DFT results

Task: estimate the rev-vdW-DF2 result for O* on Al/Ru-terminated RuAl(110) (oxygen in the energetically favored site, area density 1.3 nm⁻²).
Answer: wavenumber ν̃ of the lowest of three localised oxygen vibrations in a static lattice 352 cm-1, middle of the three vibrational frequencies of O (host atoms fixed) 418 cm-1 and highest of the three vibrational frequencies of O (host atoms fixed) 497 cm-1

Q: What does rev-vdW-DF2 give for interstitial oxygen just below the ruthenium (10-11) surface (least strongly bound atom of the O adlayer (15.1 nm⁻², 10 per cell), lowest-energy site at a depth of 2.15 to 4.3 Å, other adatoms remaining on the surface)?
A: The wavenumber ν̃ of the lowest of three localised oxygen vibrations in a static lattice is 599 cm-1, the middle of the three vibrational frequencies of O (host atoms fixed) is 613 cm-1 and the highest of the three vibrational frequencies of O (host atoms fixed) is 700 cm-1.